Simulation summary

When a nanosheet of WS2 (bilayer, 180° twist, S on top of W) is calculated with LDA, the theoretical band gap is 1.29 eV.
When Li2TaNbO6 (R3) (m/n superlattice, m = 1, n = 1) is calculated with PBEsol, the theoretical band gap is 3.48 eV.
When rock-salt CaSe (Fm-3m) is calculated with SCAN, the theoretical band gap is 2.52 eV. Measurements on it find a band gap of 3.85 eV (NaCl type, single crystal, 2 K, indirect, X conduction band to Γ valence band).
We ran RPBE on BaSrHf2O6 (P4/mmm) and found that its theoretical band gap is 3.71 eV.
When AgCuIn2S4 (I-4) is calculated with HSE06, the theoretical band gap is 1.17 eV.
We ran PBEsol on InGaAl2AsP2Sb (Pm) (m/n superlattice, m = 1, n = 1) (remark: doubtful: the gap is so narrow that the bands may be crossed or inverted) and found that its theoretical band gap is 0.04 eV.
We ran PBE+D3(BJ) on TiSnS4 (P3m1) and found that its theoretical band gap is 0.38 eV.
We ran HSE06 on a nanosheet of CrPCl (2L, θ = 180°, P atop P) and found that its theoretical band gap is 0.81 eV.